DFT results

intermediate in the gas-phase formation of MoO2ClF and AlCl2F from MoO2F2 and AlCl3 via ligand exchange, singlet, with both the reactant and the product bonds | ωB97M-V//ωB97X-D3(BJ) (remark: not checked against measurements) | H(298 K) − ΣH(free reactants, 298 K): -101.7 kJ mol⁻¹
gas-phase reaction Al(CH3CH(CH2)CH3)2(MeCp) → AlH(CH3CH(CH2)CH3)(MeCp) + CH3C(CH2)CH3 | transition-state theory on CCSD(T)//PBE0-D3(BJ) with Lindemann falloff (remark: the same calculation in ωB97M-V missed its lab check on main-group rates) | log10 of the rate coefficient in s⁻¹ at 300 °C with N2 as bath gas at 100 Pa: -0.2
WRh3 (P63/mmc) | RPBE (remark: not checked against measurements) | electron-phonon mass enhancement parameter λ: 0.393 | transport electron-phonon coupling constant λ_tr along a: 0.385 | transport EPC constant λ_tr (c axis): 0.395 | logarithmic average phonon frequency ω_log: 19.7 meV
hexagonal germanium oxide, P(Ge), in the q = +1 charge state | DFT (r2SCAN) (remark: such values missed their lab check) | O 1s core-electron binding energy shift ΔCEBE referenced to defect-free bulk (initial-state model, mean of 4 atoms at a distance of 1.5 Å from the defect centre): 1.57 eV | Ge 2p core-electron binding energy shift ΔCEBE referenced to defect-free bulk (initial-state model, mean of 4 atoms at a distance of 3.1 Å from the defect centre): 1.00 eV | average initial-state O 1s core-level shift (CLS, binding-energy scale) from pristine bulk for 2 atoms in the shell 3.4 Å from the defect center, lower in value of the shell's 2 environments: 0.51 eV | O 1s BE(defective) − BE(pristine), initial state only, 2-atom mean for the higher-valued of 2 kinds of site at 3.4 Å from the defect centre: 0.70 eV | O 1s core-electron binding energy shift ΔCEBE referenced to defect-free bulk (initial-state model, mean of 2 atoms at a distance of 3.6 Å from the defect centre): 0.67 eV | O 1s E_B(defective) − E_B(pristine) in the initial-state picture for an atom 4.0 Å from the defect centre: 0.70 eV
polar orthorhombic (Pca21) HfO2 with Ti on 9.38% of the cation sites, stress-free, one quasi-random Hf29Ti3O64 cell, lowest unconstrained path found for polarization reversal in 32 formula units | HSE06 on r2SCAN+rVV10 geometries (remark: not checked against measurements; the saddle is unconfirmed) | transition-state energy for polarization switching, relative to the initial polar state: 9.9 meV per formula unit
amorphous GaZnO_x (Ga/Zn = 5/1), Ga atom (bonded to 5 O; 3.87 Å from the defect) at interstitial H (charge +1; as a hydroxyl; nearest metals Zn at 2.4 Å, Ga at 2.6 Å, Ga at 2.6 Å, Zn at 2.8 Å and Zn at 2.8 Å) | LAK on r2SCAN geometries (remark: such values missed their lab check; a learned potential made the glass) | ⁷¹Ga C_Q: 21.4 MHz
SiCl4 adsorbed on zinc-blende ZnS(110), with one H2S for each top Zn, a third of them split into SH and H, coverage 0.82 per nm², intact | r2SCAN+rVV10 | nearest nonbonded approach of adsorbate Cl to surface S: 3.50 Å | largest Si-Cl bond length change upon adsorption: 0.010 Å
an isolated pair of neutral Nb and Cd atoms, lowest electronic state found, relative to the separate atoms | scalar-relativistic MP2 (remark: not checked against measurements) | interaction potential at an internuclear distance of 0.45 Å: 3877.9 eV | interaction potential at an internuclear distance of 0.5 Å: 2848.5 eV | interaction potential at an internuclear distance of 0.6 Å: 1639.2 eV | interaction potential at an internuclear distance of 0.7 Å: 971.2 eV | interaction potential at an internuclear distance of 0.8 Å: 571.9 eV | interaction potential at an internuclear distance of 0.9 Å: 345.2 eV
amorphous InGaZnO4 of low density (5.24 g/cm³), O atom (bonded to 3 In and 1 Ga; 2.76 Å from the defect) at interstitial H (charge -1; as a hydroxyl; nearest metals Zn at 2.4 Å, In at 2.6 Å, In at 3.0 Å, Ga at 3.2 Å and Ga at 3.2 Å) | LAK on r2SCAN geometries (remark: such values missed their lab check; a learned potential made the glass; metals trap two of the electrons, and in HSE06 such forms are almost never as stable as charge +1; includes a lasting rearrangement of the glass) | ¹⁷O quadrupole coupling constant (C_Q): -2.93 MHz
titanium monosilicide (Pnma), Si(i) | DFT (r2SCAN) (remark: this method missed its lab check on diffusion in compounds) | a-axis diffusion barrier: 0.73 eV | E_a for diffusion ∥ a, including the formation energy, stoichiometric material at 300 °C: 5.11 eV | E_m along b: 1.57 eV | Q_b (formation plus migration), stoichiometric composition at 300 °C: 5.94 eV | activation energy for migration along [001]: 1.57 eV | activation enthalpy for diffusion parallel to c, ΔH_f + ΔH_m, at stoichiometry and 300 °C: 5.94 eV
S solute atom at the [001] symmetric tilt Σ5 (310) grain boundary in face-centred cubic Ir, area per solute atom of 0.94 nm² | DFT (PBEsol) (remark: only its sign in r2SCAN was checked against measurements) | Rice-Wang ΔW_sep per solute, most favorable free-surface site on either side of the fracture (< 0 embrittling): -3.37 eV
amorphous In-Ga-Zn oxide (In:Ga:Zn = 1:3:2), Zn atom (neighbours O at 1.94, 1.97, 1.98 and 2.07 Å; nearest metal Ga at 2.94 Å; 4.92 Å from the defect) at an O vacancy (charge +1; the missing O was bonded to 1 In and 2 Ga; nearest metals Ga at 1.8 Å, Ga at 1.8 Å, In at 2.5 Å, Ga at 3.0 Å and Zn at 3.2 Å) | HSE06 on r2SCAN geometries (remark: not checked against measurements; a learned potential made the glass; the isotropic part lacks core polarization; this form is never the stable one in HSE06) | A_iso(⁶⁷Zn): 11.5 MHz | ⁶⁷Zn hyperfine coupling A_xx (smallest-magnitude principal value): 10.7 MHz | principal value of A(⁶⁷Zn) with the second-largest magnitude: 10.9 MHz | largest-magnitude ⁶⁷Zn A-tensor principal component: 12.9 MHz
gaseous AlCl(OiPr), name: chloro(isopropoxo)aluminium | ωB97M-V//ωB97X-D3(BJ) | energy change of the cation on relaxation from the neutral geometry (with rearrangement): -1.32 eV | energy change on structural relaxation of the anion after vertical electron attachment: -0.59 eV
AlCl3 on amorphous SiO2 with 4.1 OH/nm², molecular adsorbate, areal density 0.69 nm⁻² | r2SCAN+rVV10 (remark: one small patch, and a learned potential made the glass; the surface is metastable, as it has a lower form) | surface deformation energy: 0.53 eV | ΔE_def of the adsorbate: 0.48 eV | interaction energy (E_int) of the distorted fragments, adsorbate and surface: -2.86 eV | nonlocal vdW term of the adsorption energy: -0.21 eV | change in zero-point energy upon adsorption: 0.03 eV | top harmonic vibrational wavenumber of the adsorbate: 579 cm^-1
Si(100)-(2×1), with one Cl on each dimer atom, etch step (*Si)2(*SiCl)SiCl + MeOH(g) → (*Si)2(*SiCl)Si(OCH3) + HCl(g) (MeOH replacing Cl), 1.18 nm² cell | transition-state theory on r2SCAN+rVV10 (remark: this method missed its lab check on barriers) | log10 of the rate of passage through the TS in s⁻¹ per free site from the gas-phase reactant at 1 Torr and 25 °C: -6.5 | log10 of the rate of passage through the TS in s⁻¹ per free site from the gas-phase reactant at 1 Torr and 250 °C: -3.3 | log10 of the rate of passage through the TS in s⁻¹ per free site from the gas-phase reactant at 1 Torr and 600 °C: -1.4 | log₁₀ of the surface reaction rate constant k (s⁻¹) from the adsorbed state at 25 °C: 0.3 | log₁₀ of the surface reaction rate constant k (s⁻¹) from the adsorbed state at 250 °C: 4.5
the gas-phase reaction PI3 + NH3 → PI2(NH2) + HI | CCSD(T)//PBE0-D3(BJ) (remark: not checked against measurements) | ΔrH(298 K): 18.0 kJ mol⁻¹
C-type yttrium(III) oxide, (O(i)–O(i)) defect complex, lowest formation energy configuration for each q | DD-r2SCAN (remark: the supercell may bias an open shell's anisotropy; not checked against measurements) | min eig(P_ij), elastic dipole tensor, q = +1, E_F − E_VBM = 0 (positive for expansion): 7.5 eV | middle principal elastic dipole moment at charge +1, Fermi level at VBM (sign convention: positive expands the crystal): 18.3 eV | maximum eigenvalue of the elastic dipole tensor P_ij for q = +1 and E_F = E_VBM (positive = expansive): 23.1 eV
reaction Ti(NH3)CpCl3* → Ti(NH2)CpCl3* + H* on N/Ti-terminated TiN(100) | RPBE//rev-vdW-DF2 (remark: this method puts whole depositions too far uphill) | reaction energy for separately adsorbed reactants and products: -0.22 eV
an isolated pair of neutral P and Cd atoms, lowest electronic state found, head-on collision, by centre-of-mass energy | scalar-relativistic LDA (remark: not checked against measurements) | minimum internuclear distance at a collision energy of 1000 eV: 0.550 Å | minimum internuclear distance at a collision energy of 3000 eV: 0.3742 Å
Al(CH3)2Cl adsorbed on Mo(111) | rev-vdW-DF2 | d_min(Al–Mo), adsorbate Al to surface Mo: 2.69 Å | d_min(C–Mo), adsorbate C to surface Mo: 2.27 Å | d_min(Cl–Mo), adsorbate Cl to surface Mo: 2.48 Å | largest Al-C bond length inside the adsorbate: 2.20 Å | Al–Cl bond length in the adsorbate: 2.39 Å
Mg-doped antipolar orthorhombic Pbca HfO2 with 3.12% Mg on the cation sites and 1.56% charge-compensating O vacancies on the O sites, epitaxial constraint: polar phase (111), biaxial strain +3%, orientation of lowest energy for this phase, 1 SQS, Hf31MgO63 | r2SCAN+rVV10 (remark: not checked against measurements) | pseudocubic short-axis length: 5.073 Å | second-longest pseudocubic lattice parameter: 5.109 Å | longest cell edge in the pseudocubic setting: 5.290 Å
hydroxylated monoclinic ZrO2 (-111) surface with a bridging OH density of 4.5 nm⁻², reaction [C4H9S]* + MoO2Cl2 → Cl* + [C4H9S]MoO2Cl at a full inhibitor layer of butanethiol (bound by BuSH + OH* → C4H9S* + H2O; 3.0 per nm²), less one molecule per cell,, 1.33 nm² supercell, gas pressure 10 Pa | transition-state theory on optB88-vdW//r2SCAN+rVV10 (remark: not checked against measurements; no saddle was found; the products lie above the transition state; with estimated vibrations) | log10 of the fraction of impinging molecules that react at 400 °C: -0.4
bromellite (beryllia), (H(i)–Vac(Be)) defect complex, in the q = -1 charge state | DFT (r2SCAN) | Bader charge on a single O atom at 1.3 Å from the defect centre: -1.61 e | q_Bader(O) averaged over 3 atoms 1.9 Å from the defect center: -1.69 e | q_Bader(Be) averaged over 3 atoms 2.4 Å from the defect center: 1.72 e | Bader charge on a single Be atom at 2.6 Å from the defect centre: 1.72 e | Bader charge on a single O atom at 2.6 Å from the defect centre: -1.72 e | q_Bader(Be) averaged over 3 atoms 2.7 Å from the defect center: 1.72 e
Rh(111) surface reaction cyclo[CH2CH2CH2CHCHCH]* → 1,3-cyclohexadiene* + H*, chd: 1,3-cyclohexadiene | RPBE//rev-vdW-DF2 | reaction barrier measured from the adsorbed reactant: 0.65 eV